formula  space group  case  theory  remark  result
a-Al₂O₃/1L-WSe₂ heterostructure  -  O atom (bonded to 1 H at 0.96 Å and 1 Al at 1.76 Å with an angle of 111°; 2.9 Å from the defect's centre; 0.9 Å into the amorphous Al2O3 from the interface) at an O dangling bond (backed by one Al) (charge -1; 1.7 Å into the amorphous Al2O3 from the interface) in a stack  HSE06 ΔSCF on HSE06+D3(BJ) geometries  atoms' shifts narrowly missed their lab check; one small model of the interface; includes a wider rearrangement of the stack; a bond of the stack has broken; the defect has rebonded away from its first site  core-level O 1s binding-energy shift (relative to the same atom without the defect) -3.64 eV
amorphous InGaO_x (In/Ga = 3/1)  -  O atom (bonded to 2 In and 1 Ga at 1.82 to 2.25 Å), defect-free, melt-quenched sample 7  r2SCAN  such values missed their lab check; a learned potential made the glass  quadrupole coupling C_Q of ¹⁷O 5.06 MHz; field-gradient asymmetry η 0.72
Al₇BN₈  Cm  interstitial Si atom, atomically ordered alloy, growth limit most favourable to defect formation, silicon chemical potential of 0 eV measured from the element  r²SCAN with HSE06 band edges  a lower state may be missing; an unsure finite-size correction; not checked against measurements  formation energy with Fermi level at valence band top (charge +3) -4.68 eV
the reaction AlH(CH3)2* → AlH(CH3)* + CH3* on Al/Sc-terminated Al3Sc(111) precovered with 4.3 N(CH3)2 per nm²  -  1.16 nm² cell  harmonic transition-state theory on rev-vdW-DF2  this method missed its lab check on clean surfaces' barriers; the barrier may be far too high, as the path may not begin at the reactant's lowest pose; the surface itself rearranges  log10 of the forward rate constant in s⁻¹ (200 °C) -2.1; log10 of the forward rate constant in s⁻¹ (300 °C) 0.5; log10 of the forward rate constant in s⁻¹ (400 °C) 2.3; log10 of the reaction probability per collision from the gas (300 °C, if the layer doesn't block it) -5.5
Al2SbAs  P-4m2  interstitial Pd, an ordered alloy  r²SCAN+rVV10  the spin is unsure; a lower state may be missing  unpaired electrons (charge +1) 1; unpaired electrons (charge 0) 0.0; local moment on the Pd atom (charge +1, in its PAW sphere) 0.27 μB
zircon (ZrSiO₄)  -  Al-on-Si substitution, charge +1, spin 1, about C2 symmetry, nucleus: O with 1 Si at 1.63 Å and 2 Zr at 2.14 to 2.28 Å, 2.81 Å from the atom with the most spin, mean of 2 alike  HSE06  a lower, rearranged state exists  principal ¹⁷O hyperfine value (smallest in size) 0.69 MHz; principal ¹⁷O hyperfine value (middle in size) 0.89 MHz; principal ¹⁷O hyperfine value (largest in size) -5.52 MHz; core-polarization part of the isotropic ¹⁷O hyperfine coupling 1.58 MHz
single-layer SnS-type SiGeSe₂ with upper Si/Se and lower Ge/Se atoms  -  polar input structure, geometry optimized  r²SCAN+rVV10  not checked against measurements; another form is lower than the polar one  valence band maximum relative to the vacuum above (at 0.76 of the way from Γ to X) -5.417 eV; conduction band minimum relative to the vacuum above (at 0.77 of the way from Γ to Y) -3.878 eV
gaseous InS  -  name: indium monosulfide  binary-encounter-Bethe (BEB) theory on G0W0 levels//ωB97X-D3(BJ)  not checked against measurements  electron energy at the peak of the ionization cross section 58 eV
osmium monosilicide  Pm3̄m  free-standing [110] nanowire (d = 0.79 nm), 16 atoms per unit cell, composition Os₈Si₈  RPBE on rescaled r²SCAN geometries  -  density of states at the Fermi level 0.766 states/(eV atom)
HZO  Pc  Hf monovacancy, μ_tot(q = -1) = 1 μB, μ_tot(q = -2) = 0 μB  r2SCAN  -  mass-weighted displacement ΔQ between the charge states (-1/-2) 2.67 amu^½ Å; largest displacement of an atom between the charge states (-1/-2) 0.25 Å
RhAl  Pm-3m  Ti on Al's site, rich limits set by the pure elements or spontaneous vacancies, ignoring other compounds  optB86b-vdW on r²SCAN geometries  not checked against measurements  solution energy (Rh-rich, Ti from bulk Ti) -1.59 eV; solution energy (Al-rich, Ti from bulk Ti) 0.14 eV
amorphous GaZnO_x (Ga/Zn = 1/2)  -  Ga atom (bonded to 4 O; 3.03 Å from the defect) at an O vacancy holding one H (charge -1; as H on metal; the missing O was bonded to 1 Ga and 3 Zn; nearest metals Ga at 1.7 Å, Zn at 1.9 Å, Zn at 2.1 Å, Zn at 2.3 Å and Ga at 3.5 Å)  HSE06 on r²SCAN geometries  such values missed their lab check; a learned potential made the glass; metals trap two of the electrons, and in HSE06 such forms are almost never as stable as charge +1  quadrupole coupling C_Q of ⁷¹Ga -18.3 MHz
monoclinic zirconia  P2₁/c  C–Hf complex (C_O–Hf_Zr), charge +1, spin 1/2, on the O site with 3 Zr at a mean 2.09 Å, about C1 symmetry, nucleus: O with 2 Zr at 2.06 to 2.11 Å and 1 Hf at 2.08 Å, 2.77 Å from the atom with the most spin  PBEsol on HSE06 geometries  -  isotropic ¹⁷O hyperfine coupling a -9.34 MHz; axial ¹⁷O hyperfine coupling b (A∥ = a + 2b) -4.24 MHz; quadrupole coupling eQVzz/h of ¹⁷O -0.70 MHz; net spin on the atom (in its Voronoi cell) 0.029 electrons
the gas-phase silylation Cu(iPr-amd) + SiHCl3 → Cu(SiCl3) + HiPr-amd  -  HiPr-amd: N,N'-diisopropylacetamidine, iPr-amd: N,N'-diisopropylacetamidinate  ωB97M-V//ωB97X-D3(BJ)  not checked against measurements; the saddle lies below the separated products  activation enthalpy at 298 K (from separated reactants, singlet path) -31.4 kJ/mol
amorphous In-Ga-Zn oxide (In:Ga:Zn = 2:1:3)  -  O atom (bonded to 2 In and 1 Zn; 3.47 Å from the defect) at an O vacancy holding one H (charge -1; as H on metal; the missing O was bonded to 3 In; nearest metals In at 2.1 Å, In at 2.6 Å, In at 2.6 Å, Ga at 2.6 Å and Ga at 3.1 Å)  r2SCAN  such values missed their lab check; a learned potential made the glass; the structure isn't a minimum in HSE06; it may ionize in a larger cell; metals trap two of the electrons, and in HSE06 such forms are almost never as stable as charge +1  quadrupole coupling C_Q of ¹⁷O 5.26 MHz; field-gradient asymmetry η 0.71
gas-phase dissociative ionization e⁻ + AsH(OiPr)2 → AsH(OiPr)⁺ + OiPr + 2 e⁻  -  -  CCSD(T)//ωB97X-D3(BJ)  not checked against measurements  thermochemical threshold energy at 0 K 10.94 eV